First-principles data

At the r²SCAN level, rhombohedral Mo4 Ta1 [#166] shows a mean atomic volume of 16.0 Å^3/atom.